SnGeSi2O8 [P1] | HSE06 (remark: doubtful: it includes the strain energy of another functional's geometry) | energy of mixing from SnSiO4 and GeSiO4 in the C2 structure: -3.189 meV/atom